Simulation summary

When a P-site vacancy (V(P)) in Sr3(BO3)P (space group P6_3/mmc) is calculated with r2SCAN with HSE06 band edges, the full width at half maximum of the emission band at 300 K for electron capture at charge +2 is 0.43 eV.
We ran DFT (r2SCAN) on the random-alloy phase of Zr5Ge0.75Sb2.25 (space group P6_3/mcm) and found that its atomic volume is 22 Å³/atom.
When Sr on Zr's site next to Sr on Zr's site in monoclinic ZrO2 (space group P21/c) is calculated with hybrid DFT (HSE06) (remark: the host may rearrange around Sr_Zr–Sr_Zr(-2)), the M_tot (q = -2) is 0 μB.
When a neutral Si-site vacancy (V(Si)) in Si2(CN2)N2 (space group Aea2) (Si-rich chemical potentials) is calculated with DFT (r2SCAN), the energy of formation is 9.6 eV.
We ran hybrid DFT (HSE06) on substitutional C on the Sb site (C(Sb)) in Ba2MgBiSb (space group Cmc2_1) and found that its transition level ε(+1/0) measured from the VBM is 0.25 eV, its donor ionization energy (+1/0) is 0.94 eV, its acceptor ionization energy (0/-1) is 0.71 eV and its transition level ε(0/-1) measured down from the CBM is 0.49 eV.
When a complex of a Zn substitutional and a Sn substitutional (Zn(Si)–Sn(Si)) in Si is calculated with hybrid DFT (HSE06) (remark: shallow levels aren't counted), the most positive stable charge state is 0 e and the lowest stable q is -2 e.
When the CuInGa4Se8 (101) surface (space group P-42m) (outermost layer Se, subsurface Se and Ga) is calculated with r2SCAN+rVV10, the Δz of surface Se (positive away from the slab center) is 0.06 Å.
When a Mg-site vacancy (V(Mg)) in Mg2CdZnSe4 (space group I-42m) (at the defect's most favorable μ limit) is calculated with r2SCAN+rVV10 with HSE06 band edges (remark: further charges may be stable), the defect formation energy E^f for a mid-gap Fermi level is 1.72 eV.
When a self-trapped hole polaron in PtIn6Ge2O9 (space group Fm-3m) is calculated with DFT (r2SCAN), the self-trapping energy is 0.28 eV, the trap level above the valence band edge is 0.67 eV and the energy cost of the lattice distortion is 0.39 eV.
We ran DFT (r2SCAN) on the YH3 (11-20) surface (space group P6_3cm) (outermost layer half a layer of H, subsurface 3 H) and found that its isotropic part of the surface stress tensor (positive for tension) is 1.4 N/m.
When Ba3Mo2O2(PO4)4 (space group P-1) is calculated with r2SCAN+U, the atomic volume is 15 Å³/atom.
When substitutional F on the O site (F(O)) in CsSb(PO4)2 (space group P-3) (Wyckoff position 2d (1/3, 2/3, 0.15), most favorable growth conditions for the defect) is calculated with r2SCAN with HSE06 band edges, the E_form at the VBM (q = +1) is -2.47 eV and the E_form at the VBM (q = -1) is 4.08 eV.
When the MgHgZn2Se4 (102) surface (space group I-42m) (outermost layer MgHgZn2Se4, subsurface MgHgZn2Se4) is calculated with r2SCAN+rVV10, the specific surface energy is 0.5 J m-2.
We ran DFT (r2SCAN) on the random-alloy phase of Fe0.75Mn0.25B4 (space group Pnnm) and found that its mean magnitude of ms(Fe) inside atomic spheres is 0.20 μB and its mean magnitude of ms(Mn) inside atomic spheres is 0.68 μB.
When Mn2CrO5 (space group P-1) is calculated with DFT (r2SCAN), the atomic volume is 10 Å³/atom.
We ran r2SCAN+rVV10 with HSE06 band edges on substitutional F on the S site (F(S)) in Bi3GaS6 (space group Cmc2_1) (8b site (0.16, 0.03, 0.29), under growth conditions most favorable to the defect) and found that its E_form at the VBM (q = +1) is -1.02 eV and its E_form at the VBM (q = -1) is 2.31 eV.
We ran r2SCAN+rVV10 with HSE06 band edges on S vacancy in WMo2Se2S4 (space group P3m1) (site 1b at 1/3 2/3 0.42, in the growth that favours it most) and found that its defect formation energy E^f for a mid-gap Fermi level is 1.93 eV.
We ran DFT (r2SCAN) on the Na2CuF4 (11-1) surface (space group P2_1/c) (outermost layer NaF, subsurface F, F, NaF and 2 Cu) and found that its μ_loc (topmost Cu atoms) is 0.75 μB.
We ran DFT (r2SCAN) on a neutral Si-site vacancy (V(Si)) in Ge3SiO8 (space group P3_221) (Si-rich chemical potentials) and found that its energy of formation is 13.7 eV.
We ran hybrid DFT (HSE06) on the (001) surface of CH3CoNa3O7P2 (space group P21/m) (ending in 2 Na over O, from the bulk band edges) and found that its E_vac − E_CBM is -0.8 eV.
When a complex of an O-site vacancy and substitutional F on the O site (V(O)–F(O)) in C-type Sc2O3 is calculated with hybrid DFT (HSE06) (remark: shallow levels aren't counted), the most positive stable charge state is 3 e and the lowest stable q is -3 e.
We ran DFT (r2SCAN) on the Pd2Sb (100) surface (space group Cmc2_1) (outermost layer Pd2Sb, subsurface Pd2Sb) and found that its isotropic part of the surface stress tensor (positive for tension) is -0.2 N/m.
We ran hybrid DFT (HSE06) on the KCrV2O7 (100) surface (space group P2/c) (outermost layer half a layer of K, subsurface O, from the bulk band edges) and found that its E_vac − E_CBM is 2.2 eV.
We ran r2SCAN+U on the BaCaVO(PO4)2 (10-2) surface (space group P2_1/c) (outermost layer Ba, subsurface O, from the bulk band edges) and found that its E_vac − E_CBM is 2.2 eV.